DFT-HSE06 gives AlBN2 in P-4m2 (at 10 GPa) a calculated band gap of 4.44 eV.

DFT-r2SCAN predicts that Rb2PdF5 in P4/mmm (at 5 GPa) has a calculated band gap of 0.00 eV.

DFT-HSE06 predicts that RbMgBi in P4/nmm (-2.25% biaxial strain in the (110) plane) has a calculated band gap of 0.97 eV.

DFT-PBEsol predicts that triclinic Cu2TlAlSeS3 in P1, triclinic (remark: doubtful: the gap is so narrow that the bands may be crossed or inverted) has a calculated band gap of 0.08 eV.

HSE12s gives MoPt2Au in P4/mmm a calculated band gap of 0.00 eV.

DFT-HSE06 predicts that tetragonal LiNa2CuO2 in I4/mmm, tetragonal has a calculated band gap of 3.34 eV.

DD-r²SCANH gives NaLi2BrI2 in I4/mmm (at 1 GPa) a calculated band gap of 6.56 eV.

HISS predicts that trigonal ZrW2Mo2C5 in P3m1, trigonal has a calculated band gap of 0.00 eV.

DFT-HSE06 gives monoclinic Na2ZnSnSe2S2 in C2, monoclinic a calculated band gap of 2.13 eV.

DFT-r2SCAN gives tetragonal Pt2CoAl3 in P4/mmm, tetragonal a calculated band gap of 0.00 eV.

DFT-HSE06 predicts that trigonal ordered Hg0.5Cd0.5S in P3m1, trigonal (on the lattice of HgZnS2) has a calculated band gap of 1.46 eV.

DFT-HSE06 predicts that orthorhombic Mo6B3C in Amm2, orthorhombic (-1.5% biaxial strain in the (001) plane) has a calculated band gap of 0.00 eV.

GW (G0W0@PBEsol) predicts that orthorhombic Sr3SSe2 in Immm, orthorhombic has a calculated band gap of 3.51 eV.

optB86b-vdW gives rhombohedral Ga4BSb5 in R3m, rhombohedral (on the lattice of Al4BSb5) a calculated band gap of 0.00 eV.

DFT-HSE06 predicts that rhombohedral ordered CdSe0.5Te0.5 in R3m, rhombohedral (-2% uniaxial strain along [0001]) has a calculated band gap of 1.10 eV.

DFT-HSE06 gives tetragonal NbNiGe in P4/nmm, tetragonal a calculated band gap of 0.00 eV.